First-principles data

With r2SCAN with semicore states, we obtain for an O atom (bonded to 1 Ga and 2 Zn at 1.81 to 1.96 Å) in amorphous Ga-Zn oxide (Ga:Zn = 1:2) (defect-free, quenched sample 3) (remark: such values missed their lab check; a learned potential made the glass) a C_Q (e²qQ/h) of ¹⁷O of 4.33 MHz.
With DFT-r2SCAN, we obtain for the (N_O + Vac_O) complex in hafnon (hafnium silicate) (charge +3, C1 symmetry, local vibrational mode: the 2nd highest of 2, in a phonon gap) (remark: its lab check passed, but had no case like this) a harmonic ¹⁴N → ¹⁵N isotope shift for the defect N atom of -17.5 cm^-1.